A missing fluorine atom in orthorhombic CaF₂ (4c site (0.48, 0.25, 0.84), most favorable growth conditions for this defect) was studied in r²SCAN with HSE06 band edges, where its E_f(q = +1, EF = E_VBM) equals -6.69 eV, its E_f(q = 0, EF = E_VBM) equals 0.70 eV and its E_f(q = -1, EF = E_VBM) equals 9.13 eV.
The (101) facet of TiRh₄In₃ (I4/mmm, tetragonal) (In termination above Rh and Ti) was studied in r2SCAN meta-GGA, where its vacuum work function equals 4.2 eV.